Calculated properties

crystal, space group, method, result
P3O4F5, Cmc21, r2SCAN+D4, volume 16.2 Å³ per atom
Cs2CoSe2, Ibam, DFT-HSE06, computed band gap 3.18 eV
RbFeTcO5, C2/m, r2SCAN+U, volume 14.4 Å³ per atom
NaCa2LaS4, Cmmm, r2SCAN+rVV10, density 3.21 g/cm³; energy above competing phases 14 meV/atom; cohesive energy 5.06 eV/atom